{"compound": "Sr2Mg3Si4", "space_group": "C2/m", "method": "DFT-r2SCAN", "stiffness coefficient c11 [GPa]": 105, "stiffness coefficient c12 [GPa]": 28.7, "stiffness coefficient c13 [GPa]": 31.2, "stiffness coefficient c22 [GPa]": 109, "stiffness coefficient c23 [GPa]": 24.8, "stiffness coefficient c33 [GPa]": 119}
{"compound": "monoclinic NbSeCl3", "space_group": "P2/c", "method": "r2SCAN+rVV10", "stiffness coefficient c44 [GPa]": 7.0, "stiffness coefficient c55 [GPa]": 9.7, "stiffness coefficient c66 [GPa]": 1.5, "stiffness coefficient c15 [GPa]": -1.1, "stiffness coefficient c25 [GPa]": -0.3, "stiffness coefficient c35 [GPa]": -7.9}
{"compound": "monoclinic TlBiP2S6", "space_group": "P21", "method": "DFT-r2SCAN", "stiffness coefficient c46 [GPa]": 1.4}
{"compound": "Sr5Ti2N6", "space_group": "C2/c", "method": "DFT-r2SCAN", "stiffness coefficient c11 [GPa]": 140, "stiffness coefficient c12 [GPa]": 39.6, "stiffness coefficient c13 [GPa]": 52.0, "stiffness coefficient c22 [GPa]": 85.8, "stiffness coefficient c23 [GPa]": 61.5, "stiffness coefficient c33 [GPa]": 144}
{"compound": "Sc2CuAu3", "space_group": "P4mm", "method": "DFT-r2SCAN", "stiffness coefficient c11 [GPa]": 159, "stiffness coefficient c12 [GPa]": 112, "stiffness coefficient c13 [GPa]": 93.1, "stiffness coefficient c33 [GPa]": 235, "stiffness coefficient c44 [GPa]": 51.1, "stiffness coefficient c66 [GPa]": 92.7}
{"compound": "orthorhombic AgBSe2", "space_group": "Pna21", "method": "DFT-r2SCAN", "stiffness coefficient c44 [GPa]": 30.9, "stiffness coefficient c55 [GPa]": 23.3, "stiffness coefficient c66 [GPa]": 19.6}
{"compound": "triclinic C22H32N2NiO10", "space_group": "P1", "method": "r2SCAN+rVV10", "stiffness coefficient c24 [GPa]": 3.3, "stiffness coefficient c25 [GPa]": -1.6, "stiffness coefficient c26 [GPa]": -5.1, "stiffness coefficient c34 [GPa]": -4.2, "stiffness coefficient c35 [GPa]": -6.7, "stiffness coefficient c36 [GPa]": -0.1}
{"compound": "monoclinic MnNi4Si", "space_group": "C2/m", "method": "DFT-r2SCAN", "stiffness coefficient c11 [GPa]": 296, "stiffness coefficient c12 [GPa]": 192, "stiffness coefficient c13 [GPa]": 110, "stiffness coefficient c22 [GPa]": 260, "stiffness coefficient c23 [GPa]": 176, "stiffness coefficient c33 [GPa]": 302}
{"compound": "VCoRuZn", "space_group": "F-43m", "method": "DFT-r2SCAN", "stiffness coefficient c11 [GPa]": 306, "stiffness coefficient c12 [GPa]": 160, "stiffness coefficient c44 [GPa]": 116}
{"compound": "monoclinic C4H8ClCuOS", "space_group": "P21/c", "method": "r2SCAN+rVV10", "stiffness coefficient c11 [GPa]": 22.2, "stiffness coefficient c12 [GPa]": 13.6, "stiffness coefficient c13 [GPa]": 9.1, "stiffness coefficient c22 [GPa]": 34.2, "stiffness coefficient c23 [GPa]": 12.4, "stiffness coefficient c33 [GPa]": 34.2}
{"compound": "monoclinic Y4Te3Se2S2", "space_group": "C2/m", "method": "r2SCAN+rVV10", "stiffness coefficient c44 [GPa]": 21.9, "stiffness coefficient c55 [GPa]": 32.5, "stiffness coefficient c66 [GPa]": 28.1, "stiffness coefficient c15 [GPa]": -2.2, "stiffness coefficient c25 [GPa]": 0.5, "stiffness coefficient c35 [GPa]": -2.9}
{"compound": "NH4BAsO4F", "space_group": "Cc", "method": "r2SCAN+rVV10", "stiffness coefficient c11 [GPa]": 71.7, "stiffness coefficient c12 [GPa]": 41.1, "stiffness coefficient c13 [GPa]": 21.7, "stiffness coefficient c22 [GPa]": 107, "stiffness coefficient c23 [GPa]": 19.7, "stiffness coefficient c33 [GPa]": 53.5}